Simulation summary

Formula	Method	Result
FePd(100) on Te(10-10)	r2SCAN+rVV10	minimum distance across the interface d<sub>min</sub> 2.61 angstrom; interface dipole potential -0.70 eV
ZrPtGe(001) on MoSe<sub>2</sub>(0001)	r2SCAN+rVV10	minimum distance across the interface d<sub>min</sub> 2.55 angstrom; interface dipole potential 0.07 eV
MoB<sub>2</sub>(01-12) on Rb<sub>2</sub>PtC<sub>2</sub>(10-10)	r2SCAN+rVV10	minimum distance across the interface d<sub>min</sub> 2.32 angstrom; interface dipole potential 3.57 eV
Ho(10-10) on Ba<sub>3</sub>MgNb<sub>2</sub>O<sub>9</sub>(01-11)	r2SCAN+rVV10	minimum distance across the interface d<sub>min</sub> 2.28 angstrom; interface dipole potential 0.28 eV
ZrSi(111) on Se(10-10)	r2SCAN+rVV10	minimum distance across the interface d<sub>min</sub> 2.27 angstrom; interface dipole potential -0.97 eV
Pnma TiSi(110) on Fd-3m Si(100)	r2SCAN+rVV10	minimum distance across the interface d<sub>min</sub> 2.33 angstrom; interface dipole potential -0.42 eV
RuO<sub>2</sub>(100) on ZnGeP<sub>2</sub>(110)	r2SCAN+rVV10	minimum distance across the interface d<sub>min</sub> 1.60 angstrom; interface dipole potential 1.01 eV
AlN(10-10) on CuAlS<sub>2</sub>(101)	r2SCAN+rVV10	minimum distance across the interface d<sub>min</sub> 1.88 angstrom
NdTe(100) on Cd<sub>2</sub>GeAs<sub>4</sub>(001)	r2SCAN+rVV10	minimum distance across the interface d<sub>min</sub> 2.92 angstrom; interface dipole potential -1.58 eV
Ti<sub>3</sub>AlN(110) on SrBiO<sub>3</sub>(010)	r2SCAN+rVV10	minimum distance across the interface d<sub>min</sub> 1.90 angstrom; interface dipole potential -0.57 eV
NbAu<sub>2</sub>(11-20) on Ba<sub>3</sub>As<sub>14</sub>(010)	r2SCAN+rVV10	minimum distance across the interface d<sub>min</sub> 2.48 angstrom; interface dipole potential 0.09 eV
ThRh<sub>3</sub>(111) on Nb<sub>2</sub>O<sub>5</sub>(100)	r2SCAN+rVV10	minimum distance across the interface d<sub>min</sub> 2.22 angstrom; interface dipole potential -1.35 eV